reaction NiCp2* → Ni(cyclo[CCHCHCHCH])(Cp)* + H* on Ni/Si-terminated NiSi(010) (axes b < a < c) by harmonic transition-state theory on r2SCAN+rVV10//rev-vdW-DF2 (remark: the same calculation in rev-vdW-DF2 missed its lab check on barriers; an adsorbate's ring lies on the surface, and has nearly left its metal) -> log10 of the reverse rate coefficient in s⁻¹ per surface site at 300 °C, for unit coverages of the reacting species -11.4
decomposition SiH3CH3* → CH3* + SiH3* on Si/Ti-terminated C54-structured TiSi2(131) (axes a < b < c) by r2SCAN+rVV10//rev-vdW-DF2 (remark: not checked against measurements) -> ΔEr (each adsorbed species calculated separately) -0.50 eV
Cu (Fm-3m), Al-Co pair (Al on Cu's site and Co on Cu's site), 108-site supercell, 3.57 Å apart, on lattice sites 3.57 Å apart, sharing 4 host neighbours by DFT-r2SCAN (remark: a lower filling of the d orbitals may be missing) -> μ(Al) 0.00 μB, μ(Co) 1.88 μB
Ru(0001) slab with an ordered (2×2) overlayer of O adatoms in threefold hcp positions (¼ monolayer), surface Ru atom (bonded to 9 Ru, and to Cl of the adsorbate; 1.2 Å below the adsorbate-free surface's top heavy atom) beside intact adsorbed GaCl3, surface coverage 0.99 nm⁻² by r2SCAN on r2SCAN+rVV10 geometries (remark: at best metastable, as a reacted form is lower) -> Q_Bader of Ru (ground state) 0.10 e, Bader charge on Ru in the core-hole state, including the charge of the hole -0.19 e
Mo2C (dimolybdenum carbide) (Pbcn), vacancy-mediated Sb diffusion, replacing molybdenum, paired with a molybdenum vacancy, with a < c < b by DFT-r2SCAN (remark: not checked against measurements; the host rearranges differently round the pair and the lone vacancy) -> solute–vacancy binding enthalpy at 0 K (positive when the pair is bound) 2.18 eV
a free-standing (0001) film of 6 cation layers cut from hexagonal (P-3m1) La2O3, indexed on a 3.9 × 3.9 × 6.1 Å cell, 2×2 cell, bare, doped with 1 Y for La per 53 Å² cell, dopants in the second cation layer by one-shot HSE06 on r2SCAN+rVV10 orbitals and geometries (remark: not checked against measurements) -> solution energy (taking up bixbyite Y2O3 and giving off hexagonal La2O3) 0.321 eV per Y
TiN(100) (clean surface), N atom (in C10H24N3W; bonded to C and W) of the adsorbed product of the step W(NtBu)2(NMe2)2 → W(NtBu)2(NMe2)* + NMe2*, surface coverage 0.86 nm⁻² by r2SCAN+rVV10 (remark: the product may have lower forms) -> bond distance R(N–C) 1.44 Å, bond distance R(N–W) 1.78 Å, vertical position with respect to the top non-H surface atom prior to adsorption 3.3 Å
In on Ta's site in amorphous TaC, mean over sites by DFT-r2SCAN (remark: not checked against measurements; a learned potential made the glass) -> E_f of the substitutional defect relative to bulk In and bulk Ta 3.46 eV
c-silicon, Pt–Te defect pair (Pt_{Si}–Te_{Si}), charge +1, spin 1/2, about Cs symmetry, nucleus: Si with 1 Pt at 2.32 Å and 3 Si at 2.33 to 2.41 Å, 2.32 Å from the atom with the most spin, mean of 2 alike by DFT-HSE06 (remark: the isotropic part lacks core polarization) -> isotropic ²⁹Si hyperfine parameter A_iso -20.9 MHz, A_dip(²⁹Si) (A∥ = A_iso + 2A_dip) -5.97 MHz
orthorhombic Hf0.5Zr0.5O2(100) slab supported on non-crystalline SiO2, Si atom (bonded to 3 O at 1.63 Å and 1 Si at 2.39 Å; 1.4 Å from the defect's centre; 3.3 Å into the amorphous SiO2 from the interface) at an O vacancy (charge 0; 3.0 Å into the amorphous SiO2 from the interface) in a stack by HSE06 ΔSCF (remark: atoms' shifts narrowly missed their lab check; one small model of the interface; the alloy is an ordered stand-in; the frozen core made Si's shifts 12% too large in test molecules) -> change in the same atom's Si 2p binding energy on introducing the defect -0.71 eV
breakdown of CoH(PF3)4 already adsorbed on cobalt (0001) into CoH(PF3)3* and PF3* by rev-vdW-DF2 (remark: this method missed its lab check; it probably has a faster way to split; the saddle is mainly another motion than the bond's breaking) -> Ea from the adsorbed reactant 0.56 eV, ETS − E(gas-phase reactant) 0.00 eV
aqueous cleavage of the Si-Si bond of SiF2-Si on an edge of a ten-atom cage cut from silicon and capped with H, as on a (100) face (a cluster model of silicon) by acid hydrolysis with H3O⁺, 3 additional explicit water molecules, 1 M etchant, associative mechanism by r2SCAN-D4/SMD//B3LYP-D4 (remark: this method missed its lab check; probably too high, as the hydronium must stay beside the bond) -> ΔG of the reactant complex vs. separated reactants (25 °C) 38.4 kJ mol⁻¹, G(first intermediate, adduct) − G(separated reactants) at 25 °C 71.4 kJ mol⁻¹, G_rel of intermediate 2 (adduct, 25 °C, reference: reactants at infinite separation) 84.0 kJ mol⁻¹, G(Int3) − G(separated reactants) at 25 °C (Int3: bond cleaved, new group on the centre) 109.6 kJ mol⁻¹, product-complex free energy at 25 °C, referenced to the free reactants -46.4 kJ mol⁻¹
bare hexagonal La2O3(0001), Cl atom (in Cl4Si2; bonded to Si, and to La of the surface; one of 2 alike) of reacted Si2Cl6 (split into Cl4Si2 (on La and O) and 2 × Cl (on La)), coverage 0.83 per nm² by HSE06 ΔSCF on r2SCAN+rVV10 geometries (remark: not checked against measurements; other products may be lower; a little less sure, as it converged slowly) -> Cl 2p3/2 binding energy shift relative to Cl bonded to Si in gas-phase Si2Cl6 -2.19 eV
the reaction Hf(NH)F4* → Hf(NH)F3* + F* on Hf/N-terminated HfN(100) by rev-vdW-DF2 (remark: this method missed its lab check) -> Ea from the adsorbed reactant 1.26 eV
interstitial carbon at the asymmetric Σ27 grain boundary (1 -4 1)/(-11 -4 5) in body-centred cubic tungsten (35.4° misorientation), site no. 70 of 77 in order of increasing energy from a machine-learning potential, 0.78 solutes per nm² by DFT-r2SCAN (remark: not checked against measurements) -> ΔE_seg (reference: solute at its most stable site in bulk W, negative = favourable) -0.25 eV
zinc-blende indium(III) phosphide, N–H defect pair (N_{P}–H_{i}), charge 0, spin 1/2, about C3v symmetry, nucleus: P with 4 In at 2.56 to 2.57 Å, 8.77 Å from the atom with the most spin, mean of 6 alike by DFT-HSE06 (remark: the isotropic part lacks core polarization) -> isotropic component of the phosphorus-31 hyperfine tensor 5.60 MHz, ³¹P anisotropic hyperfine coupling constant b (A∥ = a + 2b) 0.52 MHz
gaseous BMe3(PMe3), name: trimethyl(trimethylphosphine)boron by binary-encounter-Bethe (BEB) theory on G0W0 levels//ωB97X-D3(BJ) (remark: this method missed its lab check) -> peak electron-impact TICS 26.2 Å²
amorphous ternary oxide containing indium and zinc in a mole ratio of 1 to 1, In atom (bonded to 5 O; 2.77 Å from the defect) at an O vacancy (charge +2; the missing O was bonded to 4 In; nearest metals In at 2.3 Å, In at 2.5 Å, In at 2.7 Å, In at 2.8 Å and Zn at 3.1 Å) by HSE06 on r2SCAN geometries (remark: such values missed their lab check, which had only other elements; a learned potential made the glass; includes a lasting rearrangement of the glass) -> ¹¹⁵In C_Q 275 MHz
amorphous SiO2 with 4.1 OH/nm², band of the Si-O stretch of OH bonded to Si (mixed with the bend of OH bonded to Si; motion of the slab's own bonds; the higher in wavenumber of 2 such; one mode per cell) at the reacting site before the step O-H* + O-Hf(NEtMe)3* → (O)2Hf(NEtMe)2* + HNEtMe (earlier: Hf(NEtMe)4 binds at O-H and loses NEtMe as HNEtMe), in-plane cell area of 1.5 nm² by DFT-PBEsol (remark: one small patch, and a learned potential made the glass) -> mean bond length ⟨r⟩ of the stretching bonds 1.607 Å
a bilayer of GaSe-type GaInS2 (S-In-Ga-S from the bottom) on PtSe2 in AbC AbbA stacking, sites lettered from the bottom, anions in capitals, strained to a common lattice by HSE06-D3(BJ) on r2SCAN+rVV10 geometries (remark: not checked against measurements) -> change in electrostatic potential from the bottom vacuum to the top vacuum 518.2 mV
Al (aluminum) (Fm-3m), Ni randomly substituted for Al, 2.9 for every 100 atomic sites of the perfect crystal by DFT-PBEsol -> typical spacing from one nickel atom to the closest other nickel atom 4.31 Å, typical shortest Ni–Al distance for each Ni atom 2.68 Å, typical spacing from one aluminum atom to the closest other aluminum atom 2.80 Å
amorphous ternary oxide containing indium and zinc in a mole ratio of 5 to 1, In atom (neighbours O at 2.07, 2.14, 2.17, 2.22 and 2.34 Å; H at 1.82 Å; nearest metal In at 3.17 Å; 1.82 Å from the defect) at interstitial H (charge -1; as H on metal; nearest metals In at 1.8 Å, In at 1.9 Å, Zn at 2.2 Å, Zn at 3.5 Å and In at 3.5 Å) by LAK on r2SCAN geometries (remark: such values missed their lab check, which had only other elements; a learned potential made the glass; usually not the lowest form at this charge) -> ¹¹⁵In C_Q 142 MHz, asymmetry parameter η of the electric field gradient tensor 0.59
rutile GeO2 (P42/mnm), Ir on Ge's site by DD-RSH-CAM (remark: a charge may not be stable) -> highest stable defect charge state 3 e
SnF4(001), reaction Sn* + en(g) → Sn(en)* (en = ethylenediamine) at a top Sn atom (originally bonded to 6 F), 1.65 nm² cell by HSE06-D3(BJ)//r2SCAN+rVV10 (remark: not checked against measurements) -> energy change on ligand uptake -2.37 eV